When a substitutional carbon atom adjacent to a substitutional nitrogen atom in germanium (at the measured lattice, charge 0, spin 1/2, about C3v symmetry, nucleus: Ge with 1 C at 1.99 Å and 3 Ge at 2.47 to 2.50 Å, 1.99 Å from the atom with the most spin, mean of 3 alike) is calculated with r²SCAN on HSE06 geometries (remark: the isotropic part lacks core polarization), the ⁷³Ge isotropic HF parameter a is 9.51 MHz and the ⁷³Ge axial hyperfine parameter b (defined by A∥ = a + 2b) is -0.62 MHz.